DFT results

HSE06-D3(BJ) on r2SCAN+rVV10 geometries run on one He atom on free-standing pristine monolayer 1H-MoSe2 (remark: r2SCAN+rVV10 missed its lab check on the few such cases measured; partly strain, at r2SCAN+rVV10's lattice constant) finished: energy relative to the free gas (at the transition state for passing through) = 4.57 eV, barrier to pass through the sheet from its physisorption well = 4.60 eV, barrier from its well within the opening to the highest point of its way through = 0.43 eV
HSE06-D3(BJ) on r2SCAN+rVV10 geometries run on one Ar atom on free-standing graphene with a divacancy whose 4 rim atoms each carry one H (remark: r2SCAN+rVV10 missed its lab check on the few such cases measured; partly strain, at r2SCAN+rVV10's lattice constant) finished: energy relative to the free gas (at the transition state for passing through) = 6.54 eV, barrier to pass through the sheet from its physisorption well = 6.66 eV